Simulation summary

KBaTiNbO₆ in F-43m, cubic / HSE06 / calculated direct gap E_g,dir: 2.931 eV
Ag₂Co₃ in R-3m, rhombohedral / MACE-MPA-0 (machine-learned potential) / bulk modulus: 126 GPa
FeTeSe in Pmn21, +1% biaxial strain in the (001) plane / PET-OMat-S (machine-learned potential) / mean atomic volume: 19 Å^3/atom
BaCd₂PAs in P4mm, tetragonal / r²SCAN / mean atomic volume: 30 Å^3/atom
ZnSe₂ in P-3m1, trigonal / PBE+D3(BJ) / mass density: 6.340 g/cc / ⟨d_NN⟩: 2.575 angstrom / unit-cell parameter a: 3.781 angstrom / c lattice constant: 4.725 angstrom / d_min(Zn–any atom): 2.575 angstrom
InAlO3 in Imma, -1% biaxial strain in the (010) plane / PBE / mean atomic volume: 10 Å^3/atom
ZnCu in Pmma, orthorhombic / vdW-DF-cx / near-Fermi-level density of states (DOS, window half-width ≈ 0.2 eV): 0.257 states/eV per atom / avg. Fermi velocity v_F: 11.78 10⁵ m/s
Y₂ScInN₄ in Cm, monoclinic / r²SCAN / conduction-band effective mass: 0.39 m₀